compound, case, functional, result
gaseous TeOF⁻, "singlet, anion of: fluorooxotellurium", ωB97X-D3(BJ), distance between Te and O 1.837 angstrom; distance between Te and F 1.999 angstrom; angle between the Te–F and Te–O bonds 102 deg
gaseous TeO2F2⁻, "doublet, anion of: difluorodioxotellurium", ωB97X-D3(BJ), Te–O distance (center to ligand) 1.792 angstrom; Te–F distance (center to ligand) 2.006 angstrom; F–Te–F interatomic angle 149 deg; angle between the Te–F and Te–O bonds 98 deg; O–Te–O interatomic angle 115 deg
gaseous TeOCl2⁺, "doublet, cation of: dichlorooxotellurium", ωB97X-D3(BJ), distance between Te and O 1.899 angstrom; Te–Cl distance (center to ligand) 2.235 angstrom; Cl–Te–Cl interatomic angle 99 deg; angle between the Te–Cl and Te–O bonds 98 deg
gaseous TeO2Br2⁻, "doublet, anion of: dibromodioxotellurium", ωB97X-D3(BJ), Te–O distance (center to ligand) 1.788 angstrom; Te–Br distance (center to ligand) 2.679 angstrom; Br–Te–Br interatomic angle 129 deg; angle between the Te–Br and Te–O bonds 104 deg; O–Te–O interatomic angle 112 deg
gaseous TeOF4, name: tetrafluorooxotellurium, ωB97X-D3(BJ), distance between Te and O 1.749 angstrom; shortest central atom–ligand distance d(Te–F) 1.838 angstrom; longest Te(center)–F(ligand) distance 1.855 angstrom; smallest fluorine–tellurium–fluorine angle 84 deg; largest ∠F–Te–F 160 deg; smallest F–Te–O bond angle 100 deg